Formula  Symmetry  Theory  Result
La6GdSe8  Fm-3m  r2SCAN meta-GGA  lowest optical phonon at the zone centre (negative if imaginary) 66.15 cm⁻¹
AgNCO  R3m, no. 160  mBJ  computed smallest direct gap 3.880 eV